Simulation summary

| Crystal | Symmetry | System | Theory | Remark | Result |
|---|---|---|---|---|---|
| Hf4Al2CN | P-3m1, trigonal | (0001)-plane biaxial strain: +1.5% | DFT-PBEsol | - | volume 16 Å³/atom |
| ZrTe (zirconium monotelluride) | P-6m2, hexagonal | - | DFT-PBE | without LO-TO splitting | highest zone-center phonon frequency 200 cm-1 |
| CdHgS2 | P-4m2 | - | DFT-r2SCAN | - | calculated band gap 0.6 eV |
| PtPdNi2Si4 | Pm, monoclinic | (010)-plane biaxial strain: +1% | DFT (LDA) | - | volume 13 Å³/atom |
| RuCoPtSi6 | I4mm, tetragonal | - | DFT-PBEsol | - | density of states at the Fermi level 0.381 states/eV per atom |
| Ca2N | R-3m | - | PBE+D3(BJ) | - | density of states within about 0.2 eV of the Fermi level 0.317 states/eV per atom; mean Fermi velocity 4.373 10⁵ m/s |
| Mg6S4TeSe | P3 | -3.6% biaxial strain in the (0001) plane, other dimensions held | DFT-PBEsol | - | mean distance to the nearest neighbour 2.421 Å; shortest distance from Te to its first shell of neighbours 2.678 Å; longest distance from Te to its first shell of neighbours 2.746 Å |
| NbReS4 | - | 2D slab | DFT (LDA) | doubtful: it includes the strain energy of another functional's geometry | formation energy -1.0 eV/atom |
| Cs2NaF3 | P-3m1, trigonal | - | DFT-PBEsol | - | formation energy -2.6 eV/atom |
| Pb5SeTe4 | R-3m, rhombohedral | -1.5% [11-20] uniaxial strain | MACE-MPA-0 (machine-learned potential) | - | energy relative to the unstrained cell 1.012 meV/atom; uniaxial stress, positive in tension -0.627 GPa |
| LiAgCuTe2 | C2/m, monoclinic | - | DFT-PBEsol | - | lattice constant a 8.129 Å; lattice constant b 7.175 Å; lattice constant c 5.345 Å; density 5.693 g/cm³; mean distance to the nearest neighbour 2.695 Å; β of the conventional cell 125.8 ° |
| Pb2SSe | - | 2D slab | HSE06@PBE | - | calculated band gap 1.7 eV |
| Si5C3 | P-43m, cubic | under biaxial strain of +3% in the (001) plane, other dimensions fixed | DFT-PBE | without LO-TO splitting | highest zone-center phonon frequency 627 cm-1 |
| CoPtPdAg | Pmmm, orthorhombic | - | DFT-PBE | - | volume 15 Å³/atom |
| NbP (niobium monophosphide) | P63/mmc, hexagonal | hexagonal wurtzite as starting point | PET-OMAD-S (machine-learned potential) | - | formation energy -0.6 eV/atom |
| Zr2CoGe4 | Cmcm, orthorhombic | - | DFT-PBE | - | lattice constant a 3.827 Å; lattice constant b 33.04 Å; lattice constant c 3.810 Å |